compound & symmetry & case & functional & remark & result \\
\hline
(010)-oriented monoclinic CuAl₃ surface & C2/m, #12 & 8.4 Å film & PBEsol & - & avg. NN distance rNN 2.587 Å; slab thickness between the outermost nuclei 6.885 Å; shortest interatomic contact 2.475 Å \\
(11-20)-oriented hexagonal LiCl surface & P6₃mc, #186 & 9.8 Å film & PBE & - & avg. NN distance rNN 2.335 Å; slab thickness between the outermost nuclei 7.968 Å; shortest interatomic contact 2.290 Å \\
(010)-oriented orthorhombic LaSbO₄ surface & Pbcn, #60 & 6.5 Å film & PBEsol & - & avg. NN distance rNN 2.014 Å; slab thickness between the outermost nuclei 4.452 Å; shortest interatomic contact 1.920 Å \\
Mo₃WS₄Se₄ & - & 2D form & PBEsol & - & avg. NN distance rNN 2.434 Å; vertical distance between the top and bottom atoms 3.230 Å; lattice parameter a 6.411 Å; average distance from W to its 6 nearest neighbors 2.457 Å; average distance from Mo to its 6 nearest neighbors 2.456 Å \\
(001)-oriented monoclinic IrCoGeSi surface & P2₁, #4 & 14.3 Å film & PBE & - & avg. NN distance rNN 2.368 Å; slab thickness between the outermost nuclei 13.75 Å; shortest interatomic contact 2.247 Å \\
orthorhombic WMoSe₄ & Pmma, #51 & 2D form, 2 layers & PBE+D3(BJ) & - & avg. NN distance rNN 2.531 Å; vertical distance between the top and bottom atoms 9.754 Å; mean layer spacing 6.392 Å \\
(010)-oriented orthorhombic RbPbI₃ surface & Pnma, #62 & 4.7 Å film & PBEsol & - & avg. NN distance rNN 3.106 Å; slab thickness between the outermost nuclei 5.017 Å; shortest interatomic contact 2.944 Å \\
(111)-oriented L12 Fe₃Pd surface & - & 6.5 Å film & PBE & - & avg. NN distance rNN 2.599 Å; slab thickness between the outermost nuclei 4.387 Å; shortest interatomic contact 2.583 Å \\
(010)-oriented orthorhombic TiO₂ surface & Pnma, #62 & 7.5 Å film & PBE & - & avg. NN distance rNN 1.826 Å; slab thickness between the outermost nuclei 6.081 Å; shortest interatomic contact 1.820 Å \\
TaAl & Cmmm & (010) surface, 14.8 Å film & PBE & - & avg. NN distance rNN 2.797 Å; slab thickness between the outermost nuclei 12.61 Å; shortest interatomic contact 2.745 Å \\
(100)-oriented monoclinic Ag₂CeYSe₄ surface & C2/m, #12 & 12.3 Å film & PBEsol & - & avg. NN distance rNN 2.705 Å; slab thickness between the outermost nuclei 10.46 Å; shortest interatomic contact 2.530 Å \\
(100)-oriented orthorhombic PdNiGeSi surface & Pmn2₁, #31 & 6.7 Å film & PBE & - & avg. NN distance rNN 2.338 Å; slab thickness between the outermost nuclei 5.043 Å; shortest interatomic contact 2.218 Å \\
(11-20)-oriented hexagonal La₃ScGe₃ surface & P-6m2, #187 & 4.7 Å film & PBE & - & avg. NN distance rNN 2.851 Å; slab thickness between the outermost nuclei 3.023 Å; shortest interatomic contact 2.642 Å \\
(100)-oriented tetragonal HfWTe₈ surface & P422, #89 & 6.5 Å film & PBEsol & - & avg. NN distance rNN 2.817 Å; slab thickness between the outermost nuclei 4.317 Å; shortest interatomic contact 2.789 Å \\
AgFeAs & P4/nmm & (001) surface, 18.3 Å film & PBE & doubtful & avg. NN distance rNN 2.474 Å; slab thickness between the outermost nuclei 16.17 Å; shortest interatomic contact 2.359 Å \\
monoclinic ZrVAs₂Cl₂ & Pm, #6 & 2D form, 2 layers & PBE+D3(BJ) & - & avg. NN distance rNN 2.499 Å; vertical distance between the top and bottom atoms 9.329 Å; mean layer spacing 6.061 Å \\
Co2NiSi6 & Immm & (100) surface, 5.7 Å film & PBEsol & - & avg. NN distance rNN 2.286 Å; slab thickness between the outermost nuclei 3.781 Å; shortest interatomic contact 2.276 Å \\
(110)-oriented tetragonal YScInN₃ surface & I4mm, #107 & 7.1 Å film & PBE & - & avg. NN distance rNN 2.253 Å; slab thickness between the outermost nuclei 4.815 Å; shortest interatomic contact 2.162 Å \\
(11-20)-oriented trigonal TaNbC surface & P3m1, #156 & 7.8 Å film & PBE & - & avg. NN distance rNN 2.127 Å; slab thickness between the outermost nuclei 6.121 Å; shortest interatomic contact 2.094 Å \\
(11-20)-oriented trigonal Al₃BiAsSb surface & P3m1, #156 & 6.4 Å film & r2SCAN & - & avg. NN distance rNN 2.572 Å; slab thickness between the outermost nuclei 5.145 Å; shortest interatomic contact 2.422 Å \\
(11-20)-oriented trigonal PtSb₂ surface & P-3m1, #164 & 5.9 Å film & PBEsol & - & avg. NN distance rNN 2.636 Å; slab thickness between the outermost nuclei 4.421 Å; shortest interatomic contact 2.610 Å \\
(100)-oriented monoclinic NbMnGe₄ surface & C2/m, #12 & 8.4 Å film & PBE & - & avg. NN distance rNN 2.636 Å; slab thickness between the outermost nuclei 6.811 Å; shortest interatomic contact 2.584 Å \\
(001)-oriented tetragonal MgMnGe surface & P4/nmm, #129 & 6.4 Å film & PBEsol & - & avg. NN distance rNN 2.571 Å; slab thickness between the outermost nuclei 4.145 Å; shortest interatomic contact 2.481 Å \\
(110)-oriented tetragonal Zr₂CO surface & P4/mmm, #123 & 4.6 Å film & PBEsol & - & avg. NN distance rNN 2.238 Å; slab thickness between the outermost nuclei 2.402 Å; shortest interatomic contact 2.202 Å \\
β-PbO & - & 2D form, 1 layer & PBE+D3(BJ) & - & avg. NN distance rNN 2.245 Å; vertical distance between the top and bottom atoms 2.723 Å; lattice parameter a 4.783 Å; b-axis length 5.606 Å \\
(010)-oriented arsenopyrite-type FeSbS surface & - & 8.8 Å film & PBEsol & doubtful & avg. NN distance rNN 2.256 Å; slab thickness between the outermost nuclei 7.643 Å; shortest interatomic contact 2.111 Å \\
monoclinic W₂SeTe₃ & Pm, #6 & 2D form, 3 layers & PBE+D3(BJ) & - & avg. NN distance rNN 2.677 Å; vertical distance between the top and bottom atoms 17.83 Å; mean layer spacing 6.827 Å \\
vulcanite (CuTe) & Pmmn, #59 & 2D form, 3 layers & PBE+D3(BJ) & - & avg. NN distance rNN 2.591 Å; vertical distance between the top and bottom atoms 17.51 Å; mean layer spacing 6.805 Å \\
(001)-oriented orthorhombic CaSnO₃ surface & - & 5.6 Å film & PBE & - & avg. NN distance rNN 2.079 Å; slab thickness between the outermost nuclei 4.615 Å; shortest interatomic contact 1.974 Å \\
HfTi4N5 & Immm & (001) surface, 15.1 Å film & PBEsol & - & avg. NN distance rNN 2.065 Å; slab thickness between the outermost nuclei 13.58 Å; shortest interatomic contact 1.988 Å \\
(11-20)-oriented L1₁-ordered PtCu surface & - & 5.5 Å film & PBE & - & avg. NN distance rNN 2.596 Å; slab thickness between the outermost nuclei 4.005 Å; shortest interatomic contact 2.579 Å \\
(10-10)-oriented wurtzite GaSb surface & - & 3.7 Å film & PBEsol & - & avg. NN distance rNN 2.617 Å; slab thickness between the outermost nuclei 2.034 Å; shortest interatomic contact 2.617 Å \\